Calculated properties

gallium monoarsenide, Ru replacing Ga, total spin moment of 1 μB in the 0 charge state and 2 μB in the -1 charge state
functional: r2SCAN
remark: the spin is unsure; such values missed their lab check
relaxation energy (charge 0, from the geometry of charge -1): 0.14 eV
Huang Rhys factor (charge 0, from the geometry of charge -1): 10
effective phonon energy (charge 0, along the 0/-1 configuration coordinate): 13 meV
relaxation energy (charge -1, from the geometry of charge 0): 0.14 eV
Huang Rhys factor (charge -1, from the geometry of charge 0): 9.7
effective phonon energy (charge -1, along the 0/-1 configuration coordinate): 13 meV

(110) facet of IrAl, Al/Ir-terminated, with adsorbed CH3O, A = 1.02 nm²
functional: RPBE//rev-vdW-DF2
remark: not checked against measurements; the surface itself rearranges; at best metastable in rev-vdW-DF2; may be far too high, as forms that rebuild the surface were set aside
mean formation energy per adsorbate (12.7 per nm², against CH4(g), H2O(g) and H2(g)): 2.08 eV

Ag_6 on Si(100)-(2×1) fully terminated by H at one H per dimer atom, adsorption only, no surface reaction
functional: r2SCAN+rVV10
remark: this method missed its lab check; rests on an intact structure that is metastable against reacting with the surface; the flat form isn't level
energy of the heaped or upright form less the flat-lying form: -0.18 eV

one Co atom on free-standing monolayer 1H-MoSe2 with one Mo vacancy, at its deepest site
functional: r2SCAN+rVV10
distance from the sheet's mid-plane: 0.00 Å
Bader charge of Co: 0.55 e
Hirshfeld moment of Co: 1.02 μB
net spin moment: 3 μB
shortest Co-Se distance: 2.41 Å

cyclo[CCCH2CH2CH(O)CH](ads) → CCH2CH2CH(O)CHC(ads) on Ru(0001)
functional: r2SCAN+rVV10//rev-vdW-DF2
remark: the same calculation in rev-vdW-DF2 missed its lab check
activation barrier from the adsorbed reactant: 0.35 eV

gaseous ZnEt(NiPr2), name: (diisopropylamido)(ethyl)zinc
functional: ωB97X-D3(BJ)
Hirshfeld charge on the Zn atom: 0.47 e
Hirshfeld charge on the ethyl ligand: -0.23 e
Hirshfeld charge on the diisopropylamido ligand: -0.24 e

2-butyne adsorbed on hydroxylated α-Al2O3(0001), with 15.3 bridging OH per nm², coverage 0.73 per nm², intact
functional: HSE06-D3//r2SCAN+rVV10
remark: not checked against measurements
adsorption energy (negative if bound): -0.60 eV

hydroxylated (-111) face of monoclinic-phase HfO2 bearing 2.3 terminal and 2.3 bridging OH groups per square nanometer, C atom (in C3H8HfN; bonded to 3 H and N) of the adsorbed product of the step O-H* + (O)2Hf(NEtMe)2* → (O)3Hf(NEtMe)* + HNEtMe (earlier: Hf(NEtMe)4 binds at O-H and loses NEtMe as HNEtMe, then the grafted group loses NEtMe as HNEtMe to another O-H), adsorption density 0.76 nm⁻²
functional: r2SCAN+rVV10
remark: the product may have lower forms
shortest bond length C-H: 1.09 Å
longest bond length C-H: 1.10 Å
bond length C-N: 1.45 Å
height above the adsorbate-free surface's top heavy atom: 3.5 Å

the gas-phase dissociation Ru(NH2)2⁻ → Ru(NH2)⁻ + NH2
functional: ωB97M-V//ωB97X-D3(BJ)
remark: not checked against measurements; a structure keeps a stray imaginary mode; a ground state's spin is unsure; spin-contaminated
dissociation energy at 0 K: 3.54 eV

clean (001)-oriented C54 TiSi2 surface, F atom (bonded to Si and Ti of the surface; one of 2 alike) of reacted octafluorocyclobutane (split into F (on Ti), C4F5 (on Ti) and 2 × F (on Si and Ti)), adsorption density 0.64 nm⁻²
functional: RPBE ΔSCF on r2SCAN+rVV10 geometries
remark: its lab check passed, but had no case like this; the thin slab distorts; the surface is metastable, as it has a lower form; other products may be lower
core-level F 1s binding energy (from the Fermi level, calibrated to one measured line): 685.08 eV

wurtzite Al0.67Sc0.33N with Ga on 16.7% of the cation sites, stress-free, one quasi-random Al24Sc16Ga8N48 cell
functional: PBEsol
static permittivity perpendicular to c (at fixed strain): 10.31
static permittivity along c (at fixed strain): 13.91

gas-phase oxygen atom transfer reaction WOCl4 + CO → WCl4 + CO2
functional: ωB97M-V//ωB97X-D3(BJ)
remark: this method missed its lab check on transition metals' reaction enthalpies; strong spin-orbit coupling is left out
reaction enthalpy at 298 K: 21.6 kJ/mol
Gibbs energy of reaction at 100 °C and 1 bar: 17.8 kJ/mol
Gibbs energy of reaction at 200 °C and 1 bar: 17.7 kJ/mol
Gibbs energy of reaction at 300 °C and 1 bar: 18.0 kJ/mol
Gibbs energy of reaction at 400 °C and 1 bar: 18.5 kJ/mol